Calculated properties

DFT-r2SCAN gives GaNbO4 in P2/c a hole polaron coupling constant α of 3.5 and a Fröhlich α for electrons of 2.4.

DFT-r2SCAN predicts that pyroxene-type BiGaO$_3$ has a hole polaron coupling constant α of 4.2 and a Fröhlich α for electrons of 2.1.

DFT-r2SCAN predicts that rutile GeO$_2$ has a hole polaron coupling constant α of 2.5 and a Fröhlich α for electrons of 1.1.

DFT-r2SCAN predicts that CuBe2GaTe4 in I-42m has a hole polaron coupling constant α of 0.22 and a Fröhlich α for electrons of 0.20.

DFT-r2SCAN predicts that Cu2ZnSiSe4 in Pmn21 has a hole polaron coupling constant α of 0.46 and a Fröhlich α for electrons of 0.21.

DFT-r2SCAN gives BaSi4O9 in P-6c2 a hole polaron coupling constant α of 6.9 and a Fröhlich α for electrons of 3.0.

DFT-r2SCAN gives zincblende ZnTe a hole polaron coupling constant α of 0.50 and a Fröhlich α for electrons of 0.24.

DFT-r2SCAN predicts that tetragonal Cu$_2$HgSiS$_4$ in I$\bar{4}$2m has a hole polaron coupling constant α of 1.1 and a Fröhlich α for electrons of 0.50.

DFT-r2SCAN predicts that scheelite-type ZrGeO$_4$ has a hole polaron coupling constant α of 4.2 and a Fröhlich α for electrons of 2.5.

DFT-r2SCAN gives orthorhombic Sc$_2$TiO$_5$ in Cmc2$_1$ a hole polaron coupling constant α of 3.1 and a Fröhlich α for electrons of 4.5.

DFT-r2SCAN predicts that trigonal Zn$_2$SeS in P3m1 has a hole polaron coupling constant α of 0.97 and a Fröhlich α for electrons of 0.46.

DFT-r2SCAN gives arsenopyrite-type RhP$_2$ a hole polaron coupling constant α of 0.14 and a Fröhlich α for electrons of 0.29.

DFT-r2SCAN gives CuAu-ordered GaAlAs$_2$ in P$\bar{4}$m2 a hole polaron coupling constant α of 0.22 and a Fröhlich α for electrons of 0.13.

DFT-r2SCAN gives tetragonal Cs2PdI2Cl4 in I4/mmm, tetragonal a hole polaron coupling constant α of 4.4 and a Fröhlich α for electrons of 2.2.

DFT-r2SCAN gives Zr2TiO6 in P42/mnm a hole polaron coupling constant α of 3.1 and a Fröhlich α for electrons of 4.1.

DFT-r2SCAN predicts that monoclinic KMgBr$_2$Cl in P2$_1$/m has a hole polaron coupling constant α of 10 and a Fröhlich α for electrons of 3.1.

DFT-r2SCAN predicts that CuCd2GaSe4 in I-42m has a hole polaron coupling constant α of 0.84 and a Fröhlich α for electrons of 0.22.

DFT-r2SCAN gives tetragonal AgZn$_2$AlTe$_4$ in I$\bar{4}$2m a hole polaron coupling constant α of 0.44 and a Fröhlich α for electrons of 0.24.

DFT-r2SCAN predicts that Ba5Ta4O15 in P-3m1 has a hole polaron coupling constant α of 4.8 and a Fröhlich α for electrons of 3.5.

DFT-r2SCAN gives orthorhombic BeSiN2 in Pna21 a hole polaron coupling constant α of 1.8 and a Fröhlich α for electrons of 0.85.

DFT-r2SCAN predicts that monoclinic SnSe in P2$_1$/m (remark: The slope is steeper than 3 meV/K, far beyond any that we have tested, so it's doubtful; By 300 K the gap moves by over half of itself, which is too much for a theory of second order) has a hole polaron coupling constant α of 0.36 and a Fröhlich α for electrons of 0.53.

DFT-r2SCAN gives tetragonal Hf$_2$ON$_2$ in I4/mmm a hole polaron coupling constant α of 1.3 and a Fröhlich α for electrons of 0.95.

DFT-r2SCAN predicts that orthorhombic CdZn$_4$Se$_4$S in Imm2 has a hole polaron coupling constant α of 0.93 and a Fröhlich α for electrons of 0.42.

DFT-r2SCAN gives alpha-quartz SiO$_2$ in P3$_2$21 a hole polaron coupling constant α of 5.6 and a Fröhlich α for electrons of 1.6.

DFT-r2SCAN gives CdZn7Se8 in F-43m a hole polaron coupling constant α of 0.93 and a Fröhlich α for electrons of 0.39.

DFT-r2SCAN predicts that Li2SrNiH6 in C2/m has a hole polaron coupling constant α of 2.3 and a Fröhlich α for electrons of 2.5.

DFT-r2SCAN predicts that monoclinic GaAl$_7$N$_8$ in Cm has a hole polaron coupling constant α of 1.5 and a Fröhlich α for electrons of 0.68.

DFT-r2SCAN gives B-Ta2O5 in C2/c a hole polaron coupling constant α of 4.2 and a Fröhlich α for electrons of 3.4.

DFT-r2SCAN predicts that Ba2AlSbO6 in Fm-3m has a hole polaron coupling constant α of 3.2 and a Fröhlich α for electrons of 1.3.

DFT-r2SCAN gives rhombohedral BaTiO$_3$ a hole polaron coupling constant α of 3.2 and a Fröhlich α for electrons of 2.7.